DFT results

At the DFT (r2SCAN) level, Pb3AuLa (I4mm, No. 107) shows a ΔH_f of -0.28 eV atom⁻¹.
According to DFT (r2SCAN), Pd6TaNa (P4/mmm, No. 123) has a formation energy ΔE_cp relative to the most competing phases of -6 meV atom⁻¹ and an electronic DOS g(E_F) of 0.60 per eV per atom.
At the DFT (r2SCAN) level, HgMg3S4 (P-43m, No. 215) shows a mass density of 3.56 g/cm3, a formation energy ΔE_cp relative to the most competing phases of 34 meV atom⁻¹ and an atomization energy per atom of 3.46 eV atom⁻¹.
At the r2SCAN+U level, CrFe2O4 (P4122, No. 91) shows a formation energy ΔE_cp relative to the most competing phases of 10 meV atom⁻¹.
According to DFT (r2SCAN), NbSn3OF11 (P1, No. 1) has a bulk elastic modulus of 18 GPa.
At the hybrid DFT (HSE06) level, H2SiCO (P-62m) shows a calculated band gap of 5.72 eV.
At the DFT (r2SCAN) level, SrMg2Pt2 (I4/mmm) shows a shear modulus G of 31 GPa and an elastic modulus of 82 GPa.
According to hybrid DFT (HSE06), Bi3SbO8 (P-1, No. 2) has a calculated lowest direct bandgap of 3.19 eV, a bandgap calculated with spin–orbit coupling (SOC) of 2.96 eV, a mass density of 8.73 g/cm3 and a formation energy ΔE_cp relative to the most competing phases of 28 meV atom⁻¹.